{"formula": "electron ionization of gaseous SiF₄(NH₃) with neutral loss of SiF₄ to leave NH₃⁺ and 2 free electrons", "xc": "B2GP-PLYP-D3(BJ)//ωB97X-D3(BJ)", "remark": "not checked against measurements", "reaction threshold energy from thermochemistry at 0 K [eV]": 10.32}